First-principles data

Task: estimate the GGA-PBE result for the (010) facet of MgCdZnO₃ (space group Cm) (6.6 Å thick film).
Answer: electron affinity 4.20 eV

Task: estimate the LDA result for a neutral arsenic monovacancy (site 1 of 2) in Sn₄As₃ (space group R-3m) (28-atom cell, Sn-rich growth conditions) (remark: doubtful: it includes the strain energy of another functional's geometry).
Answer: defect formation energy 1.21 eV

Task: estimate the LDA result for WTi₅C₆ (space group C2/m).
Answer: lattice constant a 13.13 Å, lattice constant b 3.017 Å, lattice constant c 6.041 Å, density 7.061 g/cm³, mean distance to the nearest neighbour 2.124 Å and β of the conventional cell 103.3 °

Q: What does GGA-PBE give for Bi substituting for Ge (next to 1 Ge and 3 Si) in SiGe (space group P2/m) (1 in 12)?
A: The substitution energy is 1.46 eV.

Q: What does EAM (force field) give for Ta₂W₃Mo (space group Cmm2)?
A: The lowest optical phonon at the zone centre (negative if imaginary) is 54.95 cm⁻¹.

Q: What does PBE+D3(BJ) give for a sheet of Bi2InSbTe6 (space group Cm) (2 layers)?
A: The hole mass (harmonic mean over directions) is 0.306 m_e.

Task: estimate the GGA-PBE result for the (001) facet of fcc nickel (12.1 Å thick film).
Answer: net moment 0.65 μB per atom

Task: estimate the LDA result for Cd₃ZnTe₂S₂ (space group Cmm2).
Answer: longitudinal speed of sound in a polycrystal 3.885 km/s, transverse speed of sound in a polycrystal 1.675 km/s and elastic Debye temperature 189.2 K

Q: What does GGA-PBE give for the (001) facet of B1 hafnium nitride (13.6 Å thick film)?
A: The density of states within about 0.2 eV of the Fermi level is 0.272 states/eV per atom.

Q: What does MACE-MPA-0+D3(BJ) (machine-learned potential) give for Y₂Sc₂InN₅ (space group I4mm)?
A: The lowest optical phonon at the zone centre (negative if imaginary) is 95.25 cm⁻¹.

Q: What does GGA-PBE give for GeSi₅ (space group Imm2)?
A: The theoretical band gap is 0.59 eV.

Task: estimate the PW91 result for Ta substituting for Zr (site 1 of 2) in a sheet of Zr2N2ClBr (1 in 8) (remark: doubtful).
Answer: work function 4.69 eV